DFT results

Task: estimate the HSE06 result for In substituting for V in alpha-TeVO4 (P21/c) (1 in 8).
Answer: substitution energy 4.08 eV

Q: What does Stillinger-Weber (force field) give for ordered Cd0.25Hg0.75Se (I-42m)?
A: The K0 is 52 GPa.

Q: What does PET-MAD-S 1.6+D3(BJ) (machine-learned potential) give for phosphorus substituting for sulfur (site 1 of 5) in Sn3Zr2S5Se5 (P1) (1 of 10 replaced)?
A: The substitution energy is 2.21 eV.

Q: What does vdW-DF3-opt1 give for PtK2 (Fm-3m) (remark: doubtful: it includes the strain energy of another functional's geometry)?
A: The formation energy per atom is 0.02 eV per atom.